orthorhombic beryllium silicon nitride (Pna21) by r2SCAN+rVV10 -> formation energy -1.5 eV per atom
Ti3CrC4 (P63/mmc) by r2SCAN -> formation energy -0.7 eV per atom
Sc2Rh (I4/mmm) by r2SCAN -> formation energy -0.7 eV per atom
CsCuTeS3 (C2/m) by r2SCAN+rVV10 -> formation energy -0.5 eV per atom
BiZnO2Cl (P4mm) by r2SCAN -> formation energy -1.5 eV per atom
CaPd9Hg2 (R-3m) by r2SCAN -> formation energy -0.2 eV per atom
KMg2(BF4)F4 (P21/m) by r2SCAN -> formation energy -3.5 eV per atom
In9RhTe8 (R-3) by r2SCAN+rVV10 -> formation energy -0.4 eV per atom